According to r2SCAN meta-GGA, cubic ZrSc3N4 in Pm-3m (spin-orbit: if heavy) has an α²F-weighted log-average phonon energy from r2SCAN, including any correction for SOC of 46.7 meV and a λ⟨ω²⟩ (r2SCAN, with any SOC correction) of 764 meV².
According to r2SCAN meta-GGA, MgAl2 in Fd-3m (spin-orbit: if heavy) has an α²F-weighted log-average phonon energy from r2SCAN, including any correction for SOC of 22.2 meV, a London magnetic penetration depth of the defect-free crystal (r2SCAN plus any SOC correction) of 29 nm, an intrinsic coherence length ξ0 (r²SCAN, SOC-corrected where applicable) of 1856 nm and a λ⟨ω²⟩ (r2SCAN, with any SOC correction) of 295 meV².
According to r2SCAN meta-GGA, hexagonal In3Pd2Ba in P6/mmm (spin-orbit: if heavy) has an α²F-weighted log-average phonon energy from r2SCAN, including any correction for SOC of 7.0 meV, a London magnetic penetration depth of the defect-free crystal (r2SCAN plus any SOC correction) of 46 nm, an intrinsic coherence length ξ0 (r²SCAN, SOC-corrected where applicable) of 168 nm, a relative width of the superconducting gap distribution on the Fermi surface in r2SCAN, with any spin-orbit coupling correction of 77 % and a λ⟨ω²⟩ (r2SCAN, with any SOC correction) of 62 meV².
According to r2SCAN meta-GGA, ZrNbSi in I4/mmm (spin-orbit: if heavy) has an α²F-weighted log-average phonon energy from r2SCAN, including any correction for SOC of 21.4 meV and a λ⟨ω²⟩ (r2SCAN, with any SOC correction) of 221 meV².
According to r2SCAN meta-GGA, monoclinic Ti4ScN5 in C2/m (spin-orbit: if heavy) has an α²F-weighted log-average phonon energy from r2SCAN, including any correction for SOC of 33.4 meV, a London magnetic penetration depth of the defect-free crystal (r2SCAN plus any SOC correction) of 47 nm, an intrinsic coherence length ξ0 (r²SCAN, SOC-corrected where applicable) of 79 nm, a relative width of the superconducting gap distribution on the Fermi surface in r2SCAN, with any spin-orbit coupling correction of 51 % and a λ⟨ω²⟩ (r2SCAN, with any SOC correction) of 1057 meV².
According to r2SCAN meta-GGA, tetragonal Al2CuSe4 in I-4 (spin-orbit: if heavy) has an α²F-weighted log-average phonon energy from r2SCAN, including any correction for SOC of 10.8 meV, a London magnetic penetration depth of the defect-free crystal (r2SCAN plus any SOC correction) of 106 nm, an intrinsic coherence length ξ0 (r²SCAN, SOC-corrected where applicable) of 164 nm, a relative width of the superconducting gap distribution on the Fermi surface in r2SCAN, with any spin-orbit coupling correction of 35 % and a λ⟨ω²⟩ (r2SCAN, with any SOC correction) of 182 meV².
At the r2SCAN meta-GGA level, hexagonal Ga9Ni2K in P-62m (spin-orbit: if heavy) shows an α²F-weighted log-average phonon energy from r2SCAN, including any correction for SOC of 12.8 meV, a London magnetic penetration depth of the defect-free crystal (r2SCAN plus any SOC correction) of 59 nm, an intrinsic coherence length ξ0 (r²SCAN, SOC-corrected where applicable) of 453 nm, a relative width of the superconducting gap distribution on the Fermi surface in r2SCAN, with any spin-orbit coupling correction of 49 % and an electron–phonon coupling constant times mean square phonon energy of 125 meV².
At the r2SCAN meta-GGA level, cubic Al3RuSc4 in Im-3m (spin-orbit: if heavy) shows an α²F-weighted log-average phonon energy from r2SCAN, including any correction for SOC of 17.3 meV, a London magnetic penetration depth of the defect-free crystal (r2SCAN plus any SOC correction) of 98 nm, an intrinsic coherence length ξ0 (r²SCAN, SOC-corrected where applicable) of 14 nm, a relative width of the superconducting gap distribution on the Fermi surface in r2SCAN, with any spin-orbit coupling correction of 52 % and a λ⟨ω²⟩ (r2SCAN, with any SOC correction) of 427 meV².
According to r2SCAN meta-GGA, monoclinic Ti3ON in C2/m (spin-orbit: if heavy) has an α²F-weighted log-average phonon energy from r2SCAN, including any correction for SOC of 23.4 meV, a clean-limit London penetration depth of 76 nm, an intrinsic coherence length ξ0 (r²SCAN, SOC-corrected where applicable) of 53 nm, a relative width of the superconducting gap distribution on the Fermi surface in r2SCAN, with any spin-orbit coupling correction of 43 % and a λ⟨ω²⟩ (r2SCAN, with any SOC correction) of 671 meV².
According to r2SCAN meta-GGA, LiMgGe in F-43m (spin-orbit: if heavy) has an α²F-weighted log-average phonon energy from r2SCAN, including any correction for SOC of 14.5 meV, a London magnetic penetration depth of the defect-free crystal (r2SCAN plus any SOC correction) of 45 nm, an intrinsic coherence length ξ0 (r²SCAN, SOC-corrected where applicable) of 724 nm and a λ⟨ω²⟩ (r2SCAN, with any SOC correction) of 236 meV².
At the r2SCAN meta-GGA level, orthorhombic Ni4Zr3As4 in Immm (spin-orbit: if heavy) shows an α²F-weighted log-average phonon energy from r2SCAN, including any correction for SOC of 15.2 meV and a λ⟨ω²⟩ (r2SCAN, with any SOC correction) of 108 meV².
According to r2SCAN meta-GGA, rhombohedral V3C2 in R-3m (spin-orbit: if heavy) has an α²F-weighted log-average phonon energy from r2SCAN, including any correction for SOC of 39.0 meV, a λ⟨ω²⟩ (r2SCAN, with any SOC correction) of 780 meV² and a clean-limit depairing current density of 0.00 MA/cm².
According to r2SCAN meta-GGA, rhombohedral Al3Ca2 in R-3m (spin-orbit: if heavy) has an α²F-weighted log-average phonon energy from r2SCAN, including any correction for SOC of 22.7 meV and a λ⟨ω²⟩ (r2SCAN, with any SOC correction) of 179 meV².
According to r2SCAN meta-GGA, monoclinic NbTi5C5 in Cm (spin-orbit: if heavy) has an α²F-weighted log-average phonon energy from r2SCAN, including any correction for SOC of 44.9 meV, a λ⟨ω²⟩ (r2SCAN, with any SOC correction) of 845 meV² and a Bc(0 K) of 0 mT.
At the r2SCAN meta-GGA level, Y4NiS3 in R-3m (spin-orbit: if heavy) shows an α²F-weighted log-average phonon energy from r2SCAN, including any correction for SOC of 10.8 meV, a London magnetic penetration depth of the defect-free crystal (r2SCAN plus any SOC correction) of 84 nm, an intrinsic coherence length ξ0 (r²SCAN, SOC-corrected where applicable) of 72 nm, a relative width of the superconducting gap distribution on the Fermi surface in r2SCAN, with any spin-orbit coupling correction of 43 % and a λ⟨ω²⟩ (r2SCAN, with any SOC correction) of 150 meV².
At the r2SCAN meta-GGA level, rhombohedral Y8P3S4 in R-3m (spin-orbit: if heavy) shows an α²F-weighted log-average phonon energy from r2SCAN, including any correction for SOC of 19.4 meV, a λ⟨ω²⟩ (r2SCAN, with any SOC correction) of 133 meV² and a clean-limit depairing current density of 0.00 MA/cm².
According to r2SCAN meta-GGA, monoclinic Zr3ON in C2/m (spin-orbit: if heavy) has an α²F-weighted log-average phonon energy from r2SCAN, including any correction for SOC of 19.2 meV, a London magnetic penetration depth of the defect-free crystal (r2SCAN plus any SOC correction) of 75 nm, an intrinsic coherence length ξ0 (r²SCAN, SOC-corrected where applicable) of 70 nm, a relative width of the superconducting gap distribution on the Fermi surface in r2SCAN, with any spin-orbit coupling correction of 31 % and a λ⟨ω²⟩ (r2SCAN, with any SOC correction) of 522 meV².
At the r2SCAN meta-GGA level, D022 Al3Ti (spin-orbit: if heavy) shows an α²F-weighted log-average phonon energy from r2SCAN, including any correction for SOC of 30.7 meV and a λ⟨ω²⟩ (r2SCAN, with any SOC correction) of 192 meV².
At the Eliashberg theory (on r2SCAN's linear response, with PBEsol's spin-orbit correction) level, tetragonal Ta2Se in P4/nmm shows an α²F-weighted log-average phonon energy from r2SCAN, including any correction for SOC of 12.0 meV.
At the r2SCAN meta-GGA level, Sc2MgZn3 in P4/mmm (spin-orbit: if heavy) shows an α²F-weighted log-average phonon energy from r2SCAN, including any correction for SOC of 13.9 meV and a λ⟨ω²⟩ (r2SCAN, with any SOC correction) of 106 meV².
At the r2SCAN meta-GGA level, T2-phase Nb5GeB2 (spin-orbit: if heavy) shows an α²F-weighted log-average phonon energy from r2SCAN, including any correction for SOC of 25.8 meV and a λ⟨ω²⟩ (r2SCAN, with any SOC correction) of 240 meV².
According to r2SCAN meta-GGA, rhombohedral Y2PS in R-3m (spin-orbit: if heavy) has an α²F-weighted log-average phonon energy from r2SCAN, including any correction for SOC of 21.4 meV, a λ⟨ω²⟩ (r2SCAN, with any SOC correction) of 175 meV² and a clean-limit depairing current density of 0.00 MA/cm².
According to r2SCAN meta-GGA, tetragonal Al3Zn3Ti2 in P4mm (spin-orbit: if heavy) has an α²F-weighted log-average phonon energy from r2SCAN, including any correction for SOC of 25.7 meV and a λ⟨ω²⟩ (r2SCAN, with any SOC correction) of 139 meV².
At the r2SCAN meta-GGA level, Ti4ON in Fdd2 (spin-orbit: if heavy) shows an α²F-weighted log-average phonon energy from r2SCAN, including any correction for SOC of 28.3 meV, a London magnetic penetration depth of the defect-free crystal (r2SCAN plus any SOC correction) of 75 nm, an intrinsic coherence length ξ0 (r²SCAN, SOC-corrected where applicable) of 457 nm and a λ⟨ω²⟩ (r2SCAN, with any SOC correction) of 535 meV².